DFT results

Within r²SCAN, phosphorus-doped CdTe (F-43m) with a dopant concentration of 2.3×10²⁰ atoms/cm³ (1.56% of the tellurium replaced) (r2SCAN+rVV10-optimized lattice of the undoped material, ordered uncharged dopants) (remark: the same calculation in HSE06 missed its lab check) is found to have a change in conductivity effective mass on including SOC (pristine host, rigid-band model, same hole density) of 2 %.